DFT results

At the HSE06-D3(BJ)//r2SCAN+rVV10 level, the ligand transfer O* + MoF6 → O-MoF5* + F*, which hands F to a top Hf atom (originally bonded to 6 O) on clean (-111)-oriented slab of monoclinic HfO2 (1.31 nm² cell) (remark: not checked against measurements) shows an adsorption energy before reaction (negative if bound) of -2.78 eV, a reaction energy (from the separated reactants to the product) of -3.05 eV and a reaction energy (from the separated reactants to the product, at the best site found) of -3.91 eV.